DFT results

Fe₂SeS (space group P4mm) by r2SCAN+rVV10 shifted to the HSE06 gap -> theoretical offset of the absorption onset above the band gap 0.13 eV, absorption threshold for vertical transitions at α = 10 μm⁻¹ 2.90 eV, direct optical absorption coefficient α at λ = 589 nm 0.00 per μm, ideal solar cell efficiency η (thickness L = 0.5 μm, direct absorption) 17.6 %
rubidium bismuth fluoride (Rb₃BiF₇) (space group Cm) by r2SCAN shifted to the HSE06 gap -> theoretical offset of the absorption onset above the band gap 0.09 eV, absorption threshold for vertical transitions at α = 10 μm⁻¹ 1.50 eV, direct optical absorption coefficient α at λ = 589 nm 0.00 per μm, ideal solar cell efficiency η (thickness L = 0.5 μm, direct absorption) 4.5 %
sodium gold protactinium telluride (NaAuPaTe₃) (space group P2₁/m) by r2SCAN+rVV10 shifted to the HSE06 gap -> theoretical offset of the absorption onset above the band gap 0.16 eV, absorption threshold for vertical transitions at α = 10 μm⁻¹ 2.23 eV, direct optical absorption coefficient α at λ = 589 nm 8.0 per μm, ideal solar cell efficiency η (thickness L = 0.5 μm, direct absorption) 22.2 %
HfTeS₄ (space group C2/m) by r2SCAN+rVV10 shifted to the HSE06 gap -> theoretical offset of the absorption onset above the band gap 0.26 eV, direct optical absorption coefficient α at λ = 589 nm 14 per μm
CeOCl (space group P4/nmm) by r2SCAN+U shifted to the HSE06 gap -> theoretical offset of the absorption onset above the band gap 0.59 eV, ideal solar cell efficiency η (thickness L = 0.5 μm, direct absorption) 0.4 %
iron chromium selenide (FeCr₂Se₄) (space group C2/m) by r2SCAN shifted to the HSE06 gap -> theoretical offset of the absorption onset above the band gap 0.22 eV, direct optical absorption coefficient α at λ = 589 nm 17 per μm, ideal solar cell efficiency η (thickness L = 0.5 μm, direct absorption) 26.1 %
Li3PuCl8 (space group R-3m) by r2SCAN+rVV10 shifted to the HSE06 gap -> theoretical offset of the absorption onset above the band gap 0.02 eV, absorption threshold for vertical transitions at α = 10 μm⁻¹ 1.42 eV, direct optical absorption coefficient α at λ = 589 nm 5.1 per μm, ideal solar cell efficiency η (thickness L = 0.5 μm, direct absorption) 28.6 %
cesium nickel iodide (Cs₂NiI₄) (space group P4/mmm) by r2SCAN+U+rVV10 shifted to the HSE06 gap -> theoretical offset of the absorption onset above the band gap 0.36 eV, absorption threshold for vertical transitions at α = 10 μm⁻¹ 3.02 eV, direct optical absorption coefficient α at λ = 589 nm 0.00 per μm, ideal solar cell efficiency η (thickness L = 0.5 μm, direct absorption) 10.5 %
K2CrF8 (space group C2/m) by r2SCAN shifted to the HSE06 gap -> theoretical offset of the absorption onset above the band gap 0.07 eV
MoS2Cl3 (space group P21/c) by r2SCAN+U+rVV10 shifted to the HSE06 gap -> theoretical offset of the absorption onset above the band gap 0.14 eV, absorption threshold for vertical transitions at α = 10 μm⁻¹ 2.62 eV, direct optical absorption coefficient α at λ = 589 nm 0.00 per μm, ideal solar cell efficiency η (thickness L = 0.5 μm, direct absorption) 15.0 %
strontium platinum nitride (Sr₂PtN₂) (space group I4/mmm) by r2SCAN shifted to the HSE06 gap -> theoretical offset of the absorption onset above the band gap 0.24 eV, direct optical absorption coefficient α at λ = 589 nm 31 per μm
copper tin chloride (Cu₂Sn₂Cl₇) (space group C2/m) by r2SCAN+rVV10 shifted to the HSE06 gap -> theoretical offset of the absorption onset above the band gap 0.17 eV
Rb₈I₄Br₃ (space group C2/m) by r2SCAN+rVV10 shifted to the HSE06 gap -> theoretical offset of the absorption onset above the band gap 0.21 eV, absorption threshold for vertical transitions at α = 10 μm⁻¹ 0.92 eV, direct optical absorption coefficient α at λ = 589 nm 6.5 per μm, ideal solar cell efficiency η (thickness L = 0.5 μm, direct absorption) 9.9 %
C₁₆H₁₂F₃NO₃ (space group P1̄) by r2SCAN+rVV10 shifted to the HSE06 gap -> theoretical offset of the absorption onset above the band gap 0.06 eV
Cs2AgF6 (space group I4/mmm) by r2SCAN shifted to the HSE06 gap -> theoretical offset of the absorption onset above the band gap 0.36 eV, direct optical absorption coefficient α at λ = 589 nm 0.00 per μm, ideal solar cell efficiency η (thickness L = 0.5 μm, direct absorption) 5.0 %
Rb6I5 (space group C2/m) by r2SCAN+rVV10 shifted to the HSE06 gap -> theoretical offset of the absorption onset above the band gap 0.18 eV, absorption threshold for vertical transitions at α = 10 μm⁻¹ 0.88 eV, direct optical absorption coefficient α at λ = 589 nm 8.4 per μm, ideal solar cell efficiency η (thickness L = 0.5 μm, direct absorption) 10.1 %
KRuV2O8 (space group C2/m) by r2SCAN shifted to the HSE06 gap -> theoretical offset of the absorption onset above the band gap 0.01 eV, absorption threshold for vertical transitions at α = 10 μm⁻¹ 2.58 eV, direct optical absorption coefficient α at λ = 589 nm 0.00 per μm, ideal solar cell efficiency η (thickness L = 0.5 μm, direct absorption) 16.1 %
CsRbBiF6 (space group P-31c) by r2SCAN shifted to the HSE06 gap -> theoretical offset of the absorption onset above the band gap 0.02 eV, absorption threshold for vertical transitions at α = 10 μm⁻¹ 1.64 eV, ideal solar cell efficiency η (thickness L = 0.5 μm, direct absorption) 4.2 %
Cs₆Br₃Cl₂ (space group C2/m) by r2SCAN+rVV10 shifted to the HSE06 gap -> theoretical offset of the absorption onset above the band gap 0.20 eV, absorption threshold for vertical transitions at α = 10 μm⁻¹ 0.94 eV, direct optical absorption coefficient α at λ = 589 nm 5.0 per μm, ideal solar cell efficiency η (thickness L = 0.5 μm, direct absorption) 14.6 %
NdCrO4 (space group I41/amd) by r2SCAN+U shifted to the HSE06 gap (remark: 4f levels left out) -> theoretical offset of the absorption onset above the band gap 0.13 eV, absorption threshold for vertical transitions at α = 10 μm⁻¹ 4.25 eV, direct optical absorption coefficient α at λ = 589 nm 0.00 per μm, ideal solar cell efficiency η (thickness L = 0.5 μm, direct absorption) 7.5 %
Ba₃NS (space group C2/c) by r2SCAN+rVV10 shifted to the HSE06 gap -> theoretical offset of the absorption onset above the band gap 0.19 eV, absorption threshold for vertical transitions at α = 10 μm⁻¹ 1.28 eV, direct optical absorption coefficient α at λ = 589 nm 19 per μm, ideal solar cell efficiency η (thickness L = 0.5 μm, direct absorption) 1.8 %
iron chloride (FeCl₆) (space group P1̄) by r2SCAN+U+rVV10 shifted to the HSE06 gap -> theoretical offset of the absorption onset above the band gap 0.10 eV, absorption threshold for vertical transitions at α = 10 μm⁻¹ 1.47 eV, direct optical absorption coefficient α at λ = 589 nm 16 per μm
rubidium cadmium zinc phosphide (Rb₂CdZnP₂) (space group P6̄m2) by r2SCAN+rVV10 shifted to the HSE06 gap -> theoretical offset of the absorption onset above the band gap 0.71 eV, absorption threshold for vertical transitions at α = 10 μm⁻¹ 2.43 eV
Ba6Ge2N (space group P21/c) by r2SCAN shifted to the HSE06 gap -> theoretical offset of the absorption onset above the band gap 0.10 eV, absorption threshold for vertical transitions at α = 10 μm⁻¹ 1.24 eV, direct optical absorption coefficient α at λ = 589 nm 58 per μm, ideal solar cell efficiency η (thickness L = 0.5 μm, direct absorption) 26.2 %
OsOBr₂ (space group Immm) by r2SCAN+rVV10 shifted to the HSE06 gap -> theoretical offset of the absorption onset above the band gap 0.10 eV
cesium silver hafnium fluoride (CsAg₂HfF₈) (space group C2/m) by r2SCAN shifted to the HSE06 gap -> theoretical offset of the absorption onset above the band gap 0.02 eV, ideal solar cell efficiency η (thickness L = 0.5 μm, direct absorption) 11.8 %
Fe₃(AsO₄)₂(O₂)₄ (space group P1̄) by r2SCAN+U shifted to the HSE06 gap -> theoretical offset of the absorption onset above the band gap 0.01 eV, absorption threshold for vertical transitions at α = 10 μm⁻¹ 1.13 eV, direct optical absorption coefficient α at λ = 589 nm 4.3 per μm, ideal solar cell efficiency η (thickness L = 0.5 μm, direct absorption) 33.0 %
Ba4FeRh2O9 (space group P321) by r2SCAN+U shifted to the HSE06 gap -> theoretical offset of the absorption onset above the band gap 0.15 eV, direct optical absorption coefficient α at λ = 589 nm 22 per μm
C₇H₉N₃O₂ (space group P1̄) by r2SCAN+rVV10 shifted to the HSE06 gap -> theoretical offset of the absorption onset above the band gap 0.07 eV
iron osmium chloride (Fe₂OsCl₈) (space group P1̄) by r2SCAN+U+rVV10 shifted to the HSE06 gap -> theoretical offset of the absorption onset above the band gap 0.01 eV, absorption threshold for vertical transitions at α = 10 μm⁻¹ 1.37 eV, direct optical absorption coefficient α at λ = 589 nm 1.0 per μm, ideal solar cell efficiency η (thickness L = 0.5 μm, direct absorption) 28.7 %
cesium yttrium iron sulfide (CsYFeS₃) (space group P2₁/m) by r2SCAN+rVV10 shifted to the HSE06 gap -> theoretical offset of the absorption onset above the band gap 0.01 eV, ideal solar cell efficiency η (thickness L = 0.5 μm, direct absorption) 11.8 %
Ca₅TaN₄F₂ (space group Amm2) by r2SCAN shifted to the HSE06 gap -> theoretical offset of the absorption onset above the band gap 0.19 eV, absorption threshold for vertical transitions at α = 10 μm⁻¹ 1.57 eV, direct optical absorption coefficient α at λ = 589 nm 4.3 per μm, ideal solar cell efficiency η (thickness L = 0.5 μm, direct absorption) 25.8 %